Simulation summary

| crystal | symmetry | system | theory | remark | computed direct band gap [eV] | observed |
|---|---|---|---|---|---|---|
| GeSb2SeTe3 | Cm | - | HSE06@PBE | doubtful: the step to a band edge, which was taken from another method's bands, may not hold here | 0.296 | - |
| cubic BaTiO3 | Pm-3m | +2% uniaxial strain along [001], other dimensions held | revPBE | - | 1.949 | unstrained BaTiO3 (Pm-3m): band gap = 3.41 eV (thermal gap from high-temperature equilibrium conductivity (above 600 C), conductivity minimum vs PO2) |
| Cd3SSe2 | R3 | +1% biaxial strain in the (0001) plane | HSE06@PBE | - | 1.517 | - |
| cubic perovskite KNbO3 | - | -2.4% uniaxial strain along [111] | r2SCAN | - | 2.493 | - |